{"compound": "H-decorated N vacancy close to the interface of Si₃N₄ on Si(001)", "system": "2.1 Å into the a-Si₃N₄ from interface 1", "method": "HISS", "remark": "one site in one model; a metastable level in HSE06; the passivant doesn't stay bonded at the defect; the defect moves or rebonds away from this site; the same calculation in HSE06 missed its lab check", "+2/+1 CTL with respect to the VBM of Si [eV]": 1.32}
{"compound": "V_Si–H complex near the interface of Si₄O₅N₂ on Si(001)", "system": "in the silicon, 1.0 Å away from interface 1", "method": "TASK", "remark": "one site in one model; the passivant doesn't stay bonded at the defect; the defect moves or rebonds away from this site; the same calculation in HSE06 missed its lab check", "+1/0 CTL with respect to the VBM of Si [eV]": 0.53}
{"compound": "P_Si + H near the SiO₂/Si(001) interface", "system": "in the silicon, 2.7 Å away from interface 1", "method": "HSE06", "remark": "one site in one model; a metastable level; includes a wider rearrangement of the stack; its depth differs with its charge; this method missed its lab check", "+2/+1 CTL with respect to the VBM of Si [eV]": 0.35}
{"compound": "interstitial O near the interfaces of the HfO₂/SiO₂/Si(110) structure", "system": "in a-SiO₂ at a distance of 1.1 Å from interface 1, where the upper Si(110) surface meets SiO₂, attached to 2 Si when q = 0 and 2 Si when q = -2", "method": "TASK", "remark": "one site in one model; one charge is only metastable; its rebonding leaves an atom further out short of a bond; the defect moves or rebonds away from this site; the same calculation in HSE06 missed its lab check", "0/-1 CTL with respect to the VBM of Si [eV]": 4.90, "0/-2 CTL with respect to the VBM of Si [eV]": 2.62}